Formula & Space group & Method & Remark & Enthalpy of formation [eV/atom] & expt. \\
\hline
rhombohedral ReSTe & #160 & PBE+D3(BJ) & - & -0.09 & - \\
trigonal CGe2HfSi2 & #156 & PET-MAD-S 1.6 (machine-learned potential) & - & 0.23 & - \\
PdCuAl2 & P-3m1 & PET-OMAD-S (machine-learned potential) & - & -0.31 & - \\
trigonal Al3As2P & #156 & PBE & - & -0.53 & - \\
rhombohedral Ni3PtSi4 & #146 & LDA & doubtful: it includes the strain energy of another functional's geometry & -0.42 & - \\
monoclinic ordered Rb0.5Li3.5CoO3 & #12 & PBE+U & - & -1.82 & - \\
hexagonal BrNbP & #187 & PBE+D3(BJ) & - & -0.42 & - \\
rhombohedral PbS2Zn & #166 & PW91 & - & -0.49 & - \\
rhombohedral Co3PtSi4 & #146 & PBE & - & -0.51 & - \\
In2Sc3N5 & C2/m & r2SCAN & doubtful: it includes the strain energy of another functional's geometry & -1.27 & - \\
Nb2O5 & P2/m & r2SCAN+rVV10 & - & -2.89 & formation enthalpy -454 kcal/mol (high-temperature form, 298 K) \\
trigonal ordered WS0.25Se1.75 & #156 & optB88-vdW & - & -0.60 & - \\